Crystal	Symmetry	Case	Functional	Remark	Result	measured
tetragonal CSi11	P-4m2	-	PBEsol	-	volume 18.2 Å³/atom	-
orthorhombic Ti4N3O	Cmmm	-	HSE06	-	computed band gap 0.00 eV	-
tetragonal Co2PtNiAl2	P4mm	-	r2SCAN	without LO-TO splitting	top optical phonon 391 cm-1	-
ottemannite Sn2S3	Pnma	-	r2SCAN+rVV10	-	lowest optical phonon at the zone centre (negative if imaginary) 33.04 cm⁻¹	-
hexagonal Sn5C	P-6m2	-	HSE06	-	volume 28.3 Å³/atom	-
cubic MnRuPdAl	F-43m	-	LDA	not the ground state	net moment 0.98 μB/atom	-
orthorhombic HfSi	Cmcm	-	HISS	-	lowest optical phonon at the zone centre (negative if imaginary) 121.2 cm⁻¹	-
CdBeSSe	Pmn21	-	LDA	-	computed smallest direct gap 1.740 eV	-
orthorhombic MgTiZnGa	Pmmm	-	PET-MAD-S 1.6 (machine-learned potential)	-	lowest optical phonon at the zone centre (negative if imaginary) 120.8 cm⁻¹	-
cubic MoSe2	Pa-3	-	PBEsol	-	energy of formation -0.16 eV/atom	MoSe2 (P63/mmc): formation enthalpy -234.4 kJ/mol (298 K, fluorine combustion calorimetry)
In4AlN5	I-4m2	-	PBEsol	-	elastic constant C44 87.81 GPa; Poisson's ratio (Hill average) 0.317; Vickers hardness (empirical estimate) 9.227 GPa; longitudinal speed of sound in a polycrystal 5.954 km/s; transverse speed of sound in a polycrystal 3.081 km/s; elastic Debye temperature 422.5 K	-
BaPtAlSn2	Imm2	-	HSE06	-	computed band gap 0.00 eV	-
tetragonal PbClBr	P4/nmm	-	HSE06	-	volume 31.1 Å³/atom	-
Ta2V2W3	R-3m	-	HSE06	-	density of states within about 0.2 eV of the Fermi level 0.790 states/eV per atom	-
MgHfSiO5	Cc	on the lattice of MgTiSiO5	HSE06+BSE	-	binding energy of the lowest direct exciton 0.820 eV; refractive index at 589 nm with excitons 1.898	-
trigonal In2Ga2NSb3	P3m1	-	PET-OMAD-S (machine-learned potential)	-	bulk modulus 54 GPa	-
tetragonal TaV2Ga	P4/mmm	-	PBEsol	without LO-TO splitting	top optical phonon 272 cm-1	-
monoclinic SrGe2Br3Cl3	Cm	-	HSE06	doubtful: it includes the strain energy of another functional's geometry	energy of formation -1.25 eV/atom	-
orthorhombic ScCuSi	Cmcm	-	r2SCAN	-	density of states within about 0.4 eV of the Fermi level 0.420 states/eV per atom; highest zone-centre vibration of the computed cell 371.9 cm⁻¹	-
monoclinic Ba2Rh2Si3Ge3	C2	uniaxially strained by -2.25% along [001]	PBEsol+SOC	-	computed band gap 0.00 eV	-
rhombohedral Ba2Au3	R-3m	-	MACE-MPA-0 (machine-learned potential)	-	shear modulus (Hill average) 13.10 GPa; Young's modulus (Hill average) 34.53 GPa; elastic constant C11 56.91 GPa; elastic constant C12 35.68 GPa; elastic constant C13 19.31 GPa; elastic constant C33 37.01 GPa	-
ScTa2Fe3	P4/mmm	-	r2SCAN+rVV10	-	net moment 0.20 μB/atom	-
trigonal MgZn5S5Se	P3m1	-	PBEsol	-	static permittivity 8.9	-
rhombohedral NaScS2	R3m	-	PBEsol	-	hole mass (harmonic mean over directions) 0.490 m_e; shear modulus (Hill average) 29.26 GPa; Young's modulus (Hill average) 74.59 GPa; elastic constant C11 116.5 GPa; elastic constant C12 34.28 GPa	-